Simulation summary

We ran HSE06 on the (110) surface plane of strontium yttrium tantalate (Sr₂YTaO₆) in I4/m (O-terminated, with YTaO₂ beneath, from the bulk band edges) and found that its ionization energy is 6.5 eV.
We ran r2SCAN with HSE06 band edges on F on O's site in Na2Ba2UO2S4 in P-1 and found that its unpaired electrons (charge +1) is 0.00 and its unpaired electrons (charge 0) is 1.
When the (0001) surface of SrCu2Ga in R-3m (ending in Cu over Ga) is calculated with r²SCAN, the work function is 4.6 eV.
When a vacant copper site (VCu) in Cu₃In₂GaSe₆ in C2 (site at 0 0 0, multiplicity 2, Wyckoff letter a) is calculated with r2SCAN with HSE06 band edges, the transition level above valence band (0/-1) is 0.04 eV and the transition level below conduction band (0/-1) is 0.91 eV.
We ran r²SCAN on the SrSc₂S₄(001) surface in Pnma (S-terminated, with Sr beneath, from the bulk band edges) and found that its electron affinity is 4.1 eV.
When O on P's site in NaP in P212121 (site 4a at 0.15 0.18 0.12) is calculated with r2SCAN with HSE06 band edges, the transition level above valence band (0/-1) is 0.83 eV and the transition level below conduction band (0/-1) is 0.72 eV.
When the Mg₂GaPN₄(230) surface in Pmn2₁ (terminated by MgGa (out of Mg₄Ga₂P₂N₄), with N, N, Mg₃GaP₂N₄ (out of Mg₄Ga₂P₂N₄) and N beneath) is calculated with r²SCAN, the surface energy is 1.6 J/m2.
We ran r2SCAN with HSE06 band edges on a sulfur substitutional on fluorine (SF) in Ag₂Zr(SeO₃)₂F₂ in Cmce (8f site at (0, 0.09, 0.12), in equilibrium with the host's decomposition products) (remark: further charges may be stable) and found that its formation energy with Fermi level at valence band top (charge +1) is 3.72 eV, its formation energy with Fermi level at valence band top (charge 0) is 5.36 eV and its formation energy with Fermi level at valence band top (charge -1) is 6.94 eV.
We ran r2SCAN+rVV10 on CaC2S2O6F6 in R-3 and found that its calculated layer band gap is 7.38 eV and its calculated layer least direct gap is 7.59 eV.
We ran r2SCAN+rVV10 on manganese dissolved at low concentration in 2H-niobium(IV) selenide in P6₃/mmc (remark: it replaces Nb) and found that its heat of solution at saturation is 0.57 eV, its change of volume is -3.7 Å³ per solute atom and its solute moment is -3.2 μB.
When migration of the oxygen vacancy in caesium uranate (Cs₂UO₄) in I4/mmm (ion charge: -2, path: the easiest) is calculated with HSE06 on a learned potential's paths, the migration barrier is 0.66 eV.
When the MgCo₂B₂(101) surface in I4/mmm (terminated by a half layer of Mg, with Co beneath) is calculated with r²SCAN, the tensile surface stress averaged over directions is 2.8 N/m.
We ran HSE06 on a substitutional nitrogen dopant (NC) in carbon (C) in Fd3̄m and found that its transition level above valence band (+1/0) is 3.44 eV, its transition level below conduction band (+1/0) is 1.87 eV, its transition level above valence band (0/-1) is 4.59 eV and its transition level below conduction band (0/-1) is 0.71 eV. When C (diamond, Fd-3m) is measured, the defect level below the conduction band is 1.7 eV (for N, deep donor) and the defect level below the conduction band is 1.7 eV (for N, donor).
When the Mo₂Ir₃B₅(011) surface in Imm2 (Mo-terminated, with B, Ir, B, Mo and B beneath) is calculated with r²SCAN, the work function is 5.0 eV.
We ran r2SCAN with HSE06 band edges on a nitrogen substitutional on oxygen (NO) in BaAl₄O₇ in Pmn2₁ (4b site (0.22, 0.86, 0.33), under growth conditions most favorable to the defect) and found that its formation energy with Fermi level at valence band top (charge +3) is -1.65 eV, its formation energy with Fermi level at valence band top (charge +2) is -0.48 eV, its formation energy with Fermi level at valence band top (charge 0) is 2.25 eV and its formation energy with Fermi level at valence band top (charge -1) is 4.74 eV.
We ran r²SCAN on the pyrite-type zinc diselenide(100) surface (Se-terminated, with Zn beneath) and found that its outer atoms move out from slab middle (Se) is 0.11 Å.